First-principles data

N2 adsorption on GaN(0001) covered by NH2 on 0.75 and NH3 on 0.25 of the top Ga atoms, not dissociated, surface concentration 0.95E14 cm-2 / r2SCAN+rVV10 (remark: the slab has an unscreened polarization field) / smallest interatomic distance between non-bonded adsorbate N and surface H atoms: 2.87 Å / largest Δr(N–N) upon adsorption: 0.000 Å